hydroxylated ($\bar{1}$11) facet of m-HfO$_{2}$ bearing 2.3 terminal and 2.3 bridging OH groups plus 2.3 adsorbed H$_{2}$O per nm², surface O atom (bonded to H and Hf, and to Si of the adsorbate; accepting an H bond from O, donating an H bond to Cl; 0.1 Å above the adsorbate-free surface's top heavy atom) beside reacted Si2Cl6 (split into Cl4Si2 (on O) and 2 × Cl (on Hf)), surface coverage 0.76 nm⁻²; PBEsol ΔSCF on r2SCAN+rVV10 geometries (remark: its lab check passed, but had no case like this; other products may be lower); O 1s BE (vs. E$_{vac}$ of the adsorbate-free surface, one-point calibration to experiment) 537.29 eV; XPS chemical shift of O 1s from the substrate component 2.40 eV
α-cristobalite SiO2(101) with 4.9 single silanols per nm², surface O atom (bonded to Si, and to Al of the adsorbate; 0.3 Å below the adsorbate-free surface's top heavy atom) beside the adsorbed product of the step O-AlMe2* + N2O → O-AlMe(OMe)* + N2 (earlier: AlMe3 monomer binds at O-H and loses Me as CH4), coverage 0.61 per nm²; PBEsol ΔSCF on r2SCAN+rVV10 geometries (remark: its lab check passed, but had no case like this; the product may have lower forms); O 1s BE (vs. E$_{vac}$ of the adsorbate-free surface, one-point calibration to experiment) 536.81 eV; XPS chemical shift of O 1s from the substrate component -1.13 eV
hydroxylated h-La$_{2}$O$_{3}$(0001) with 10.0 OH nm⁻², surface O atom (bonded to H and 2 La, and to Zr of the adsorbate; level with the adsorbate-free surface's top heavy atom; one of 2 alike) beside the adsorbed product of the step O-Zr(C5H5)(NMe2)2* + H2O → O-Zr(C5H5)(NMe2)(OH)* + HNMe2 (earlier: ZrCp(NMe2)3 binds at O-H and loses NMe2 as HNMe2), surface coverage 0.83 nm⁻²; r2SCAN ΔSCF on r2SCAN+rVV10 geometries (remark: its lab check passed, but had no case like this; one of several forms of this termination; the surface is metastable, as it has a lower form; the product may have lower forms; a little less sure, as it converged slowly); O 1s BE (vs. E$_{vac}$ of the adsorbate-free surface, one-point calibration to experiment) 534.47 eV
hydroxylated α-Al2O3(0001), with 5.1 terminal OH and 5.1 bridging OH per nm², surface O atom (bonded to 2 H and Al; donating an H bond to O; 0.3 Å below the adsorbate-free surface's top heavy atom) beside intact adsorbed MeOH, coverage 0.73 per nm²; HSE06 ΔSCF on r2SCAN+rVV10 geometries (remark: a bond of the surface opens); O 1s BE (vs. E$_{vac}$ of the adsorbate-free surface, one-point calibration to experiment) 539.79 eV; XPS chemical shift of O 1s from the substrate component 3.30 eV